Compound & System & Theory & Remark & Result \\
\hline
pristine TiN(100) & ordered monolayer of the carboxylic acid C7H6O2 (R-COOH → RCOO* + ½ H2, R = phenyl) & r2SCAN+rVV10 on rev-vdW-DF2 geometries & not checked against measurements; a small difference, which magnifies errors & reaction energy per additional molecule as coverage goes from 3.20 to 3.74 nm⁻² (negative if favourable) -3.1 eV; reaction energy per additional molecule as coverage goes from 3.74 to 4.48 nm⁻² (negative if favourable) -3.1 eV \\
a-Al2O3 with a surface OH coverage of 7.2 per nm² & inhibitor layer of (tert-butyl)(dimethylamino)dimethylsilane (bound by SiMe2(tBu)(NMe2) + H* → SiC6H15* + C2H7N), simulation cell cross-section 1.11 nm² & rev-vdW-DF2//r2SCAN+rVV10 & r2SCAN+rVV10 missed its lab check on layers' densities and losses; one patch of a glass that a learned potential made; the slab has a lower form; this layer may not form & reaction energy per molecule for raising the grafting density from 0 to 0.9 nm⁻² -1.17 eV; reaction energy per molecule for raising the grafting density from 0.9 to 1.8 nm⁻² -1.10 eV; reaction energy per molecule for raising the grafting density from 1.8 to 2.7 nm⁻² 0.14 eV \\
pristine Cu2O(111) & ordered monolayer of the carboxylic acid C13H23F3O2 (R-COOH → RCOO* + H*, R = 12,12,12-trifluorododecyl, H* on a surface anion) & BEEF-vdW on rev-vdW-DF2 geometries & not checked against measurements; a non-stoichiometric surface may be more stable; a small difference, which magnifies errors; at one density or more, protons moved, so the layer isn't quite the equation's product; at one density or more, includes a rearrangement of the surface & reaction energy per additional molecule as coverage goes from 2.15 to 3.23 nm⁻² (negative if favourable) -2.5 eV \\
bare Ru(0001) substrate & ordered monolayer of the phosphonic acid C4H11O3P (R-PO(OH)2 → RPO3* + H2, R = butyl) & rev-vdW-DF2 & not checked against measurements; a small difference, which magnifies errors & reaction energy per additional molecule as coverage goes from 3.17 to 3.97 nm⁻² (negative if favourable) -2.4 eV; reaction energy per additional molecule as coverage goes from 3.97 to 4.54 nm⁻² (negative if favourable) -2.0 eV \\
bare Mo(110) substrate & ordered monolayer of the amine C8H19N (R-NH2 → RNH2*, R = octyl) & optB88-vdW on rev-vdW-DF2 geometries & not checked against measurements; a small difference, which magnifies errors & reaction energy per additional molecule as coverage goes from 3.58 to 4.09 nm⁻² (negative if favourable) -1.3 eV; reaction energy per additional molecule as coverage goes from 4.09 to 4.77 nm⁻² (negative if favourable) -1.6 eV \\
clean copper (111) surface & inhibitor layer of pentanenitrile (bound by BuCN → C5H8N* + ½ H2), simulation cell cross-section 1.48 nm² & r2SCAN+rVV10 & this method missed its lab check on layers' densities and losses; this layer may not form & reaction energy per molecule for raising the grafting density from 4 to 4.7 nm⁻² 0.11 eV; reaction energy per molecule for raising the grafting density from 4.7 to 5.4 nm⁻² 0.05 eV \\
amorphous Si3N4 surface with 4.3 NH2 nm⁻² and 4.3 NH nm⁻² & inhibitor layer of 1-octanethiol (bound by OctSH + NH2* → C8H17S* + NH3), simulation cell cross-section 1.16 nm² & optB88-vdW//r2SCAN+rVV10 & r2SCAN+rVV10 missed its lab check on layers' densities and losses; one patch of a glass that a learned potential made; the slab has a lower form; this layer may not form & reaction energy per molecule for raising the grafting density from 0 to 0.9 nm⁻² -0.92 eV; reaction energy per molecule for raising the grafting density from 0.9 to 1.7 nm⁻² -0.92 eV; reaction energy per molecule for raising the grafting density from 1.7 to 2.6 nm⁻² -0.61 eV; reaction energy per molecule for raising the grafting density from 2.6 to 3.4 nm⁻² -0.57 eV; reaction energy per molecule for raising the grafting density from 3.4 to 4.3 nm⁻² -0.09 eV \\
methylated amorphous SiO2 with 2.8 Si-CH3/nm² and 1.4 OH/nm² (model of SiOCH) & inhibitor layer of 1,3-diisopropylimidazol-2-ylidene (bound by IiPr + H* → C9H17N2*), simulation cell cross-section 1.45 nm² & HSE06-D3(BJ)//r2SCAN+rVV10 & r2SCAN+rVV10 missed its lab check on layers' densities and losses; one more molecule would fit; one patch of a glass that a learned potential made; the slab may have a lower form & reaction energy per molecule for raising the grafting density from 0 to 0.7 nm⁻² -1.64 eV; reaction energy per molecule for raising the grafting density from 0.7 to 1.4 nm⁻² -0.93 eV \\
clean tungsten (110) surface & inhibitor layer of (dimethylamino)trimethylsilane (bound by SiMe3(NMe2) → SiC5H14N* + ½ H2), simulation cell cross-section 1.48 nm² & r2SCAN+rVV10 & this method missed its lab check on layers' densities and losses & reaction energy per molecule for raising the grafting density from 0 to 0.7 nm⁻² -1.63 eV; reaction energy per molecule for raising the grafting density from 0.7 to 1.3 nm⁻² -1.38 eV; reaction energy per molecule for raising the grafting density from 1.3 to 2 nm⁻² -1.27 eV; reaction energy per molecule for raising the grafting density from 2 to 2.7 nm⁻² -0.07 eV \\
bare (-111) surface of the monoclinic polymorph of HfO2 & ordered monolayer of the carboxylic acid C19H38O2 (R-COOH → RCOO* + H*, R = octadecyl, H* on a surface anion) & rev-vdW-DF2 & not checked against measurements; a small difference, which magnifies errors & reaction energy per additional molecule as coverage goes from 2.29 to 4.58 nm⁻² (negative if favourable) -3.1 eV \\
model of the native oxide film on cobalt, wurtzite CoO(0001) with bridging OH at a surface density of 5.7 nm⁻² & inhibitor layer of acetic acid (bound by AcOH + OH* → C2H3O2* + H2O), simulation cell cross-section 1.40 nm² & optB88-vdW//r2SCAN+rVV10 & r2SCAN+rVV10 missed its lab check on layers' densities and losses; this method nearly closes the oxide's gap & reaction energy per molecule for raising the grafting density from 0 to 0.7 nm⁻² -0.92 eV; reaction energy per molecule for raising the grafting density from 0.7 to 1.4 nm⁻² -0.97 eV; reaction energy per molecule for raising the grafting density from 1.4 to 2.1 nm⁻² -0.94 eV; reaction energy per molecule for raising the grafting density from 2.1 to 2.8 nm⁻² -1.09 eV; reaction energy per molecule for raising the grafting density from 2.8 to 3.6 nm⁻² -1.01 eV; reaction energy per molecule for raising the grafting density from 3.6 to 4.3 nm⁻² -1.06 eV \\
bare Co(0001) & inhibitor layer of bis(dimethylamino)dimethylsilane (bound by SiMe2(NMe2)2 → SiC6H17N2* + ½ H2), 1.47 nm² cell & optB88-vdW//r2SCAN+rVV10 & r2SCAN+rVV10 missed its lab check on layers' densities and losses; another form might fill its gaps & reaction energy per molecule for raising the grafting density from 0 to 0.7 nm⁻² -0.88 eV; reaction energy per molecule for raising the grafting density from 0.7 to 1.4 nm⁻² -0.47 eV \\
bare rutile TiO2(110) & ordered monolayer of the thiol C12H26S (R-SH → RS* + H*, R = dodecyl, H* on a surface anion) & optB88-vdW on rev-vdW-DF2 geometries & not checked against measurements; sensitive to the slab's thickness; a small difference, which magnifies errors; at one density or more, not every molecule is bonded to the surface; at one density or more, protons moved, so the layer isn't quite the equation's product & reaction energy per additional molecule as coverage goes from 3.49 to 5.23 nm⁻² (negative if favourable) -1.6 eV \\